Calculated properties

Within HSE06, MgIn2Te4 (space group I-4) is found to have a heat of formation of -0.6 eV atom⁻¹.
Mg16Sr7NaO24 (space group Cm) was studied in PBE0, where its heat of formation equals -2.6 eV atom⁻¹.
Within r2SCAN, Cd4MgO5 (space group R-3m) is found to have a heat of formation of -1.6 eV atom⁻¹.
Within HSE06, orthorhombic CoLa2O4 is found to have a heat of formation of -2.9 eV atom⁻¹.
Within r2SCAN, Ga2Sr3O6 (space group P21) is found to have a heat of formation of -2.6 eV atom⁻¹.
In experiments on Ba3(AsO4)2 (R-3m), the formation enthalpy is -3421.7 kJ/mol (298.15 K). Within r²SCAN+rVV10, Ba3(AsO4)2 (barium orthoarsenate) (space group R-3m) is found to have a heat of formation of -2.6 eV atom⁻¹.
Ba16AsO15 (space group Im-3m) was studied in r²SCAN0, where its heat of formation equals -2.6 eV atom⁻¹.
Within r²SCANh, V2In2O7 (space group C2/m) is found to have a heat of formation of -2.3 eV atom⁻¹.
Ga3Ni4Y2 (space group Cmce) was studied in r2SCAN, where its heat of formation equals -0.5 eV atom⁻¹.
Al7Cu5Pu (space group Imm2) was studied in r2SCAN, where its heat of formation equals -0.3 eV atom⁻¹.
Within HSEsol, Al8Mg16Ag7NaTe32 (space group I-42m) is found to have a heat of formation of -0.8 eV atom⁻¹.
IrScGe (space group Pnma) was studied in r²SCAN+rVV10, where its heat of formation equals -1.0 eV atom⁻¹.
Bi15InNb16O64 (space group P1) was studied in r2SCAN, where its heat of formation equals -2.3 eV atom⁻¹.
Within r²SCAN+rVV10, ZrSn2S4 (space group Pbam) is found to have a heat of formation of -1.0 eV atom⁻¹.
Within r2SCAN, Au5V (space group Cmmm) is found to have a heat of formation of -0.1 eV atom⁻¹.
Within r2SCAN, InO(OH) (indium oxyhydroxide) (space group Pmn21) is found to have a heat of formation of -1.6 eV atom⁻¹.
Os3Hf3GeAs2 (space group P-62m) was studied in r2SCAN, where its heat of formation equals -0.7 eV atom⁻¹.
WTaAgO6 (space group Ima2) was studied in r²SCAN+U, where its heat of formation equals -2.2 eV atom⁻¹.
Within r2SCAN, Zr3Ta2Ga3 (space group P63/mcm) is found to have a heat of formation of -0.5 eV atom⁻¹.
Within r²SCAN+U+rVV10, SnNi7O16 (space group P-3m1) is found to have a heat of formation of -0.7 eV atom⁻¹.
GaCo2Li (space group Fm-3m) (non-spin-polarized) was studied in r2SCAN, where its heat of formation equals 0.1 eV atom⁻¹.
Mg7PdSc16O32 (space group P-43m) was studied in r²SCAN0, where its heat of formation equals -3.5 eV atom⁻¹.
Zr4Sr4O11 (space group Pm) was studied in r²SCAN+rVV10, where its heat of formation equals -3.5 eV atom⁻¹.
Within r²SCANh, Ga2Ag2TeS3 (space group C2) is found to have a heat of formation of -0.6 eV atom⁻¹.